Computed values

Crystal, Symmetry, Functional, Remark, Enthalpy of mixing ΔH_mix with respect to pure Im3̄m rubidium and Im3̄m sodium [meV/atom]
RbNa3, Fm-3m, rSCAN, doubtful: it includes the strain energy of another functional's geometry, 46.90